Calculated properties

Formula & Symmetry & Case & Functional & Remark & Formation energy [eV per atom] \\
\hline
HfTa5Mo6 & Immm & - & GGA-PBEsol & - & -0.15 \\
AgLiCdSiS$_{4}$ & I$\bar{4}$ & - & optB86b-vdW & - & -0.81 \\
zircon-type ScAsO$_{4}$ & - & - & MACE-MPA-0 (machine-learned potential) & - & -2.40 \\
Ga$_{2}$AlNP$_{2}$ & P3m1 & - & BEEF-vdW & - & -0.32 \\
GeSSe & P21/c & sheet, 1 layer & SCAN+rVV10 & doubtful: it includes the strain energy of another functional's geometry & -0.28 \\
Mo$_{2}$ReSSe$_{5}$ & Cm & sheet, 1 layer & HSE06+D3(BJ) & doubtful: it includes the strain energy of another functional's geometry & -0.42 \\
sodium silver chloride (NaAg$_{2}$Cl$_{3}$) & I4/mmm & - & r²SCAN & - & -1.13 \\
Y$_{6}$SiSe$_{3}$S$_{2}$ & C2/m & - & GGA-PBEsol & - & -1.85 \\